First-principles data

Within PBE, a free-standing 2D crystal of Pb2SSe (uniaxial ΔL/L0 = -1% along the in-plane direction orthogonal to a shortest lattice vector) is found to have a lowest optical phonon frequency at Γ (imaginary shown as negative) of 20.19 cm^-1.
Within SevenNet-0 (machine-learned potential), a sheet of CoCl2 (-0.75% uniaxial strain along a shortest lattice vector) is found to have a lowest optical phonon frequency at Γ (imaginary shown as negative) of 138.7 cm^-1.
Within PBE, EuCO3 (space group R3m) (on the lattice of BaCO3) is found to have a lowest optical phonon frequency at Γ (imaginary shown as negative) of -121.2 cm^-1.
Within SevenNet-0 (machine-learned potential), CSi9 (space group I-4) is found to have a lowest optical phonon frequency at Γ (imaginary shown as negative) of 159.4 cm^-1.
InGa2AlSb4 (space group R3m) was studied in PBEsol, where its lowest optical phonon frequency at Γ (imaginary shown as negative) equals 30.08 cm^-1.
HfSnS4 (space group P-3m1) was studied in PBE+D3(BJ), where its lowest optical phonon frequency at Γ (imaginary shown as negative) equals 26.16 cm^-1.
lanthanum aluminum oxide (LaAlO3) (space group I4/mcm) (uniaxial strain ∥ [001]: -1.5%) was studied in PBE, where its lowest optical phonon frequency at Γ (imaginary shown as negative) equals -67.32 cm^-1.
Fe3Au (space group Pm-3m) was studied in PBE, where its lowest optical phonon frequency at Γ (imaginary shown as negative) equals 124.7 cm^-1.
potassium aurate (KAuO2) (space group Cmcm) was studied in PBEsol, where its lowest optical phonon frequency at Γ (imaginary shown as negative) equals 84.00 cm^-1, its mean electronic dielectric constant ε∞ equals 3.584 and its directionally averaged long-wavelength refractive index equals 1.893.
Within PET-OMat-S (machine-learned potential), In2AlP3 (space group I-4m2) is found to have a lowest optical phonon frequency at Γ (imaginary shown as negative) of 66.24 cm^-1.
YSiGeNbO8 (space group I-4m2) was studied in MACE-MPA-0 (machine-learned potential), where its lowest optical phonon frequency at Γ (imaginary shown as negative) equals 114.2 cm^-1.
wurtzite indium(III) nitride (space group P63mc) ((10-10) biaxial strain, ε = -3%) was studied in PBE, where its lowest optical phonon frequency at Γ (imaginary shown as negative) equals 80.28 cm^-1.